Calculated properties

Task: estimate the DFT-HSE06 result for SrPtF6 (space group R-3).
Answer: calculated minimum direct band gap 5.00 eV, calculated energy gap including spin-orbit interaction 4.72 eV and calculated E$_{g}$^dir (with SOC) 4.79 eV